First-principles data

Rb13Ba2Au5Br10 in P1, #1, pair in the close arrangement by hybrid DFT (HSE06) → calculated largest gap near E_F 3.045 eV, calculated energy gap between occupied and unoccupied states 0.000 eV
Ti6CrMnIr4 in Amm2, #38 by PET-OMat-S (machine-learned potential) → average volume per atom 14.5 Å³ per atom
PdTe5 in P2/m, (100) surface, 5.1 Å film by hybrid DFT (HSE06) → calculated direct gap E_g,dir 0.574 eV
Cr8Co in I4/mmm, #139 by SevenNet-l3i5 (machine-learned potential) → E_form 0.03 eV atom⁻¹
ordered ZrBr0.5Cl1.5I2 in P1, #1 by rev-vdW-DF2 → average volume per atom 34.9 Å³ per atom
Pd2PtGe2 in Cmc21, #36 by r²SCAN+SOC → average volume per atom 15.8 Å³ per atom
MnCu3Al6 in P3m1, #156 by hybrid DFT (HSE06) → calculated E_g 0.00 eV
SrPdP in Amm2, #38 by DFT (PBEsol) → E_form -1.04 eV atom⁻¹